Calculated properties

## FrVTe2 [No. 15], (001)-oriented surface, 11.3 Å thick film
r²SCAN results
surface energy: 0.37 J/m2

## GeSi4O10 [No. 8], fluorine incorporated on the oxygen sublattice (site 3 of 7), 1 in every 20 substituted
HSE06 results
average distance from the dopant site to its 2 nearest neighbors: 1.783 Å
ΔV/V (per-atom volumes): -1.220 %

## rock-salt InAs, palladium incorporated on the indium sublattice, 1 in every 16 substituted
PBEsol results
electronic density of states near the Fermi level (within about 0.4 eV): 0.506 states/eV per atom

## BeZn3Te4 [No. 215]
PBEsol+D3 results
theoretical width of the largest electronic gap close to E_F: 1.661 eV
theoretical energy separation between the highest filled and lowest empty states: 1.661 eV